We ran GGA-PBEsol on ordered Cd$_{0.8}$Hg$_{0.2}$O (#12) and found that its Debye temperature from elastic constants is 274.8 K.
When ordered Ba$_{3}$Mo$_{0.5}$W$_{0.5}$O$_{6}$ (#148) is calculated with r2SCAN+rVV10 (remark: doubtful: it includes the strain energy of another functional's geometry), the ΔH$_{mix}$ relative to Ba$_{3}$MoO$_{6}$ (R$\bar{3}$) and Ba$_{3}$WO$_{6}$ (R$\bar{3}$) is 0.643 meV atom⁻¹.
When a Ta-on-Mg substitution (TaMg) in wurtzite-stannite Cu$_{2}$MgS$_{4}$Si (1 in 4) is calculated with TASK, the net magnetic moment of the simulation cell (spin only) is 1 Bohr magnetons and the largest local magnetic moment (spin contribution) is 0.730 Bohr magnetons.
We ran GGA-PBEsol on Ir$_{5}$Mn (010) (#65) (22.7 Å film) and found that its net spin moment is 0.3 Bohr magnetons per atom.
When VNbO4 (C2/c) is calculated with LDA+U, the largest local magnetic moment (spin contribution) is 1.831 Bohr magnetons.
When a P-on-Si substitution (PSi) in Ca$_{3}$OSi (#74) (1 in 8) is calculated with GGA-PBEsol (remark: doubtful), the energy of substitution is -0.9 eV.
When an Au-on-Pd substitution (AuPd) in Bi$_{2}$Pd$_{4}$Sr (#140) (6.25% Au) is calculated with r²SCAN, the lattice parameter a is 8.391 Å, the unit-cell edge length c is 8.761 Å, the average bond length at the dopant site (11 nearest neighbors) is 3.039 Å and the volumetric strain based on volume per atom is 1.001 %.
When HgSSe$_{2}$Zn$_{2}$ (100) (#119) (6.0 Å film) is calculated with N12-SX, the theoretical smallest valence-to-conduction band gap at the same k-point is 2.061 eV.
When NaBTiO4 (I-4) is calculated with r2SCAN+D3(BJ)-ATM (remark: doubtful), the hole effective mass m$_{h}$* harmonically averaged over directions is 3.707 m₀.
When Ga$_{3}$Pd (100) (#63) (6.8 Å film) is calculated with r²SCAN, the surface formation energy is 0.9 J/m².
We ran PET-MAD-S 1.6 (machine-learned potential) on a neutral Mg vacancy (4-fold site) in Mg5Zn4Al4 (P-1) (26-atom cell, from the pure elements) and found that its defect formation energy is 1.2 eV.
We ran MACE-MPA-0 (machine-learned potential) on a neutral Cr antisite on the Li site (CrLi) in a sheet of Br$_{4}$CrLi (36-atom cell, from the pure elements) and found that its defect formation energy is 1.9 eV.